When AgCaSi3 in No. 107 is calculated with WC, the density of states within about 0.2 eV of the Fermi level is 0.214 states/eV per atom.